Computed values

r2SCAN gives the (53-4) surface of Ge2In2O7 [C2/m] an E_surf of 1.19 J m⁻².
r2SCAN+U gives MnO3Si clinopyroxene a maximum local moment m_max of 4.23 Bohr magnetons, a net magnetization of 0.00 T and a lowest energy among non-FM spin configurations, referenced to FM of -15 meV per magnetic atom.